Calculated properties

r²SCAN gives C15 NbCr2 (Fd-3m) an unscreened plasma frequency of 3.97 eV, a square root of the mean-square Fermi velocity of 2.82 ×10⁵ m/s and a resistivity–mean free path product (ρλ) of 9.97 ×10⁻¹⁶ Ω m².

r²SCAN+rVV10 gives Rb2Pa2PuSe6 (C2/m) an unscreened plasma frequency of 0.30 eV, a square root of the mean-square Fermi velocity of 0.65 ×10⁵ m/s, a resistivity–mean free path product (ρλ) of 385 ×10⁻¹⁶ Ω m², a lowest free-carrier plasma energy of 0.12 eV, a largest principal value of ω_p of 0.40 eV and a ρλ along the most favorable axis of 215 ×10⁻¹⁶ Ω m².

r²SCAN predicts that ZnGaBi (F-43m) has a mean Bader atomic volume of zinc of 16.9 Å³, a mean Bader atomic volume of gallium of 22.5 Å³ and a mean Bader atomic volume of bismuth of 33.0 Å³.

HSE06 predicts that Sr2MnRhO6 (I4/m) has a largest magnitude of the magnetisation integrated over one Mn-centred atomic sphere of 2.55 Bohr magnetons and a largest magnitude of the magnetisation integrated over one Rh-centred atomic sphere of 0.55 Bohr magnetons.